First-principles data

r2SCAN+rVV10 gives Ca-Sn co-doped wurtzite AlN with 25% Ca and 25% Sn on the cation sites (stress-free, one quasi-random Al24Ca12Sn12N48 cell) a mean Born effective charge of Al (perpendicular to c) of 2.60 e, a mean Born effective charge of Al (along c) of 2.70 e, a mean Born effective charge of Ca (perpendicular to c) of 2.13 e, a mean Born effective charge of Ca (along c) of 2.20 e, a mean Born effective charge of Sn (perpendicular to c) of 3.24 e and a mean Born effective charge of Sn (along c) of 3.40 e.